Calculations on an O atom (bonded to 3 In and 1 Zn; 3.46 Å from the defect) at an O vacancy (charge 0; the missing O was bonded to 2 In and 1 Zn; nearest metals In at 1.8 Å, Zn at 2.2 Å, In at 2.5 Å, Ga at 3.3 Å and In at 3.6 Å) in InGaZnO4 in a low-density amorphous state at 4.75 g/cm³ with r2SCAN (remark: not checked against measurements; a learned potential made the glass; includes a lasting rearrangement of the glass; with the core hole its sign may differ) yield an initial-state O 1s core-level shift (CLS) from the mean O binding energy in the defect-free film of 0.79 eV and an initial-state chemical shift of the O 1s XPS binding energy from the same atom's defect-free value of -0.01 eV.
Calculations on an O atom (neighbours Ga at 1.91 Å (which has 4 O), Zn at 1.96 Å (3 O), Zn at 2.07 Å (4 O), Zn at 2.14 Å (4 O); 3.06 Å from the defect) at an O vacancy holding one H (charge -1; as H on metal; the missing O was bonded to 1 Ga and 3 Zn; nearest metals Ga at 1.5 Å, Zn at 1.7 Å, Zn at 1.8 Å, Zn at 2.0 Å and Ga at 3.3 Å) in amorphous Ga-Zn oxide (Ga:Zn = 1:1) with r2SCAN (remark: not checked against measurements; a learned potential made the glass; metals trap two of the electrons, and in HSE06 such forms are almost never as stable as charge +1; without the cell's charged background, about 0.2 eV higher per unit of positive charge; with the core hole its sign may differ) yield an initial-state O 1s core-level shift (CLS) from the mean O binding energy in the defect-free film of 0.56 eV and an initial-state chemical shift of the O 1s XPS binding energy from the same atom's defect-free value of 0.48 eV.
With r2SCAN, we obtain for an O atom (bonded to 4 In; 2.25 Å from the defect) at an O vacancy (charge +2; the missing O was bonded to 2 In and 1 Ga; nearest metals In at 2.1 Å, In at 2.4 Å, Ga at 2.6 Å, Ga at 3.6 Å and In at 3.7 Å) in amorphous indium-gallium oxide (1:1 In:Ga) (remark: not checked against measurements; a learned potential made the glass; includes a lasting rearrangement of the glass; without the cell's charged background, about 0.2 eV higher per unit of positive charge; with the core hole its sign may differ) an initial-state O 1s core-level shift (CLS) from the mean O binding energy in the defect-free film of 0.55 eV and an initial-state chemical shift of the O 1s XPS binding energy from the same atom's defect-free value of 0.41 eV.
With r2SCAN, we obtain for an O atom (bonded to 4 In; 3.26 Å from the defect) at interstitial H (charge -1; as a hydroxyl; nearest metals In at 2.4 Å, In at 2.6 Å, In at 2.7 Å, In at 2.8 Å and Ga at 3.1 Å) in amorphous indium-gallium oxide (2:1 In:Ga) (remark: not checked against measurements; a learned potential made the glass; metals trap two of the electrons, and in HSE06 such forms are almost never as stable as charge +1; without the cell's charged background, about 0.2 eV higher per unit of positive charge; with the core hole its sign may differ) an initial-state O 1s core-level shift (CLS) from the mean O binding energy in the defect-free film of -0.12 eV and an initial-state chemical shift of the O 1s XPS binding energy from the same atom's defect-free value of 0.09 eV.
Calculations on an O atom (bonded to 2 In, 1 Ga and 1 Zn; 3.29 Å from the defect) at an O vacancy (charge 0; the missing O was bonded to 2 In and 1 Ga; nearest metals In at 1.7 Å, In at 2.3 Å, Ga at 2.4 Å, Ga at 3.1 Å and Zn at 3.5 Å) in amorphous 3:1:2 indium-gallium-zinc oxide with r2SCAN (remark: not checked against measurements; a learned potential made the glass; it may ionize in a larger cell; with the core hole its sign may differ) yield an initial-state O 1s core-level shift (CLS) from the mean O binding energy in the defect-free film of 0.57 eV and an initial-state chemical shift of the O 1s XPS binding energy from the same atom's defect-free value of 0.07 eV.
With r2SCAN, we obtain for an O atom (bonded to 2 In and 1 Ga; 2.58 Å from the defect) at interstitial H (charge -1; as a hydroxyl; nearest metals Ga at 2.4 Å, Ga at 2.5 Å, In at 2.7 Å, Ga at 2.8 Å and In at 3.0 Å) in amorphous indium-gallium oxide (3:1 In:Ga) (remark: not checked against measurements; a learned potential made the glass; it may ionize in a larger cell; metals trap two of the electrons, and in HSE06 such forms are almost never as stable as charge +1; includes a lasting rearrangement of the glass; without the cell's charged background, about 0.2 eV higher per unit of positive charge; with the core hole its sign may differ) an initial-state O 1s core-level shift (CLS) from the mean O binding energy in the defect-free film of -0.23 eV and an initial-state chemical shift of the O 1s XPS binding energy from the same atom's defect-free value of 0.12 eV.
With r2SCAN, we obtain for an O atom (bonded to 3 In and 1 Ga; 3.36 Å from the defect) at interstitial H (charge -1; as a hydroxyl; nearest metals In at 2.4 Å, In at 2.5 Å, In at 2.8 Å, In at 2.9 Å and In at 2.9 Å) in amorphous In-Ga-Zn oxide (In:Ga:Zn = 4:1:1) (remark: not checked against measurements; a learned potential made the glass; it may ionize in a larger cell; metals trap two of the electrons, and in HSE06 such forms are almost never as stable as charge +1; includes a lasting rearrangement of the glass; without the cell's charged background, about 0.2 eV higher per unit of positive charge; with the core hole its sign may differ) an initial-state O 1s core-level shift (CLS) from the mean O binding energy in the defect-free film of 0.31 eV and an initial-state chemical shift of the O 1s XPS binding energy from the same atom's defect-free value of 0.10 eV.
With r2SCAN, we obtain for an O atom (bonded to 3 Zn; 3.04 Å from the defect) at an O vacancy (charge +2; the missing O was bonded to 2 Ga and 2 Zn; nearest metals Zn at 2.4 Å, Ga at 2.4 Å, Zn at 2.5 Å, Ga at 3.0 Å and Zn at 3.1 Å) in amorphous 1:3:6 indium-gallium-zinc oxide (remark: not checked against measurements; a learned potential made the glass; without the cell's charged background, about 0.2 eV higher per unit of positive charge; with the core hole its sign may differ) an initial-state O 1s core-level shift (CLS) from the mean O binding energy in the defect-free film of -0.78 eV and an initial-state chemical shift of the O 1s XPS binding energy from the same atom's defect-free value of 0.08 eV.
With r2SCAN, we obtain for an O atom (bonded to 4 Zn; 2.90 Å from the defect) at interstitial H (charge -1; as H on metal; nearest metals Zn at 1.7 Å, Zn at 1.7 Å, In at 2.6 Å, Zn at 2.8 Å and Zn at 3.0 Å) in amorphous indium-zinc oxide (1:3 In:Zn) (remark: not checked against measurements; a learned potential made the glass; usually not the lowest form at this charge; includes a lasting rearrangement of the glass; without the cell's charged background, about 0.2 eV higher per unit of positive charge; with the core hole its sign may differ) an initial-state O 1s core-level shift (CLS) from the mean O binding energy in the defect-free film of 0.03 eV and an initial-state chemical shift of the O 1s XPS binding energy from the same atom's defect-free value of -0.08 eV.
With r2SCAN, we obtain for an O atom (bonded to 1 Ga and 2 Zn; 2.97 Å from the defect) at interstitial H (charge -1; as a hydroxyl; nearest metals Ga at 2.3 Å, Zn at 2.4 Å, Zn at 2.5 Å, Ga at 2.6 Å and In at 2.8 Å) in amorphous 1:1:2 indium-gallium-zinc oxide (remark: not checked against measurements; a learned potential made the glass; metals trap two of the electrons, and in HSE06 such forms are almost never as stable as charge +1; includes a lasting rearrangement of the glass; without the cell's charged background, about 0.2 eV higher per unit of positive charge; with the core hole its sign may differ) an initial-state O 1s core-level shift (CLS) from the mean O binding energy in the defect-free film of 0.24 eV and an initial-state chemical shift of the O 1s XPS binding energy from the same atom's defect-free value of 0.07 eV.
With r2SCAN, we obtain for an O atom (bonded to 2 In and 1 Ga; 2.97 Å from the defect) at an O vacancy holding one H (charge -1; as H on metal; the missing O was bonded to 3 In and 1 Ga; nearest metals In at 1.8 Å, In at 2.4 Å, Ga at 2.6 Å, In at 3.5 Å and In at 3.6 Å) in amorphous In-Ga-Zn oxide (In:Ga:Zn = 2:1:1) (remark: not checked against measurements; a learned potential made the glass; it may ionize in a larger cell; metals trap two of the electrons, and in HSE06 such forms are almost never as stable as charge +1; includes a lasting rearrangement of the glass; without the cell's charged background, about 0.2 eV higher per unit of positive charge; with the core hole its sign may differ) an initial-state O 1s core-level shift (CLS) from the mean O binding energy in the defect-free film of 0.09 eV and an initial-state chemical shift of the O 1s XPS binding energy from the same atom's defect-free value of 0.08 eV.
Calculations on an O atom (bonded to 3 In and 1 Zn; 3.16 Å from the defect) at interstitial H (charge -1; as H on metal; nearest metals In at 1.9 Å, In at 2.3 Å, Zn at 2.6 Å, Zn at 2.9 Å and In at 3.2 Å) in amorphous indium-zinc oxide (5:1 In:Zn) with r2SCAN (remark: not checked against measurements; a learned potential made the glass; usually not the lowest form at this charge; without the cell's charged background, about 0.2 eV higher per unit of positive charge; with the core hole its sign may differ) yield an initial-state O 1s core-level shift (CLS) from the mean O binding energy in the defect-free film of 0.29 eV and an initial-state chemical shift of the O 1s XPS binding energy from the same atom's defect-free value of 0.02 eV.
With r2SCAN, we obtain for an O atom (bonded to 2 In and 1 Zn; to 2 In and 2 Zn without the defect; 3.73 Å from the defect) at interstitial H (charge +1; as a hydroxyl; nearest metals Zn at 2.5 Å, Zn at 2.6 Å, In at 2.7 Å, In at 3.0 Å and Zn at 3.3 Å) in amorphous 5:1:6 indium-gallium-zinc oxide (remark: not checked against measurements; a learned potential made the glass; without the cell's charged background, about 0.2 eV higher per unit of positive charge; with the core hole its sign may differ) an initial-state O 1s core-level shift (CLS) from the mean O binding energy in the defect-free film of 0.11 eV and an initial-state chemical shift of the O 1s XPS binding energy from the same atom's defect-free value of -0.17 eV.
With r2SCAN, we obtain for an O atom (bonded to 2 In and 2 Ga; to 2 In and 1 Ga without the defect; 3.95 Å from the defect) at interstitial H (charge -1; as a hydroxyl; nearest metals Zn at 2.4 Å, In at 2.7 Å, In at 2.8 Å, Ga at 2.8 Å and Ga at 3.0 Å) in amorphous 1:3:2 indium-gallium-zinc oxide (remark: not checked against measurements; a learned potential made the glass; it may ionize in a larger cell; metals trap two of the electrons, and in HSE06 such forms are almost never as stable as charge +1; without the cell's charged background, about 0.2 eV higher per unit of positive charge; with the core hole its sign may differ) an initial-state O 1s core-level shift (CLS) from the mean O binding energy in the defect-free film of 0.14 eV and an initial-state chemical shift of the O 1s XPS binding energy from the same atom's defect-free value of 0.17 eV.
With r2SCAN, we obtain for an O atom (bonded to 3 In; 3.18 Å from the defect) at interstitial H (charge -1; as H on metal; nearest metals In at 1.7 Å, In at 2.0 Å, In at 3.0 Å, In at 3.1 Å and In at 3.1 Å) in amorphous form of In2O3 (remark: not checked against measurements; a learned potential made the glass; usually not the lowest form at this charge; includes a lasting rearrangement of the glass; without the cell's charged background, about 0.2 eV higher per unit of positive charge; with the core hole its sign may differ) an initial-state O 1s core-level shift (CLS) from the mean O binding energy in the defect-free film of -0.80 eV and an initial-state chemical shift of the O 1s XPS binding energy from the same atom's defect-free value of -0.13 eV.
With r2SCAN, we obtain for an O atom (bonded to 4 In; 3.23 Å from the defect) at an O vacancy (charge +2; the missing O was bonded to 2 In, 1 Ga and 1 Zn; nearest metals Zn at 2.0 Å, In at 2.3 Å, In at 2.4 Å, Ga at 2.5 Å and Ga at 2.7 Å) in amorphous In-Ga-Zn oxide (In:Ga:Zn = 4:2:3) (remark: not checked against measurements; a learned potential made the glass; without the cell's charged background, about 0.2 eV higher per unit of positive charge; with the core hole its sign may differ) an initial-state O 1s core-level shift (CLS) from the mean O binding energy in the defect-free film of 0.15 eV and an initial-state chemical shift of the O 1s XPS binding energy from the same atom's defect-free value of 0.09 eV.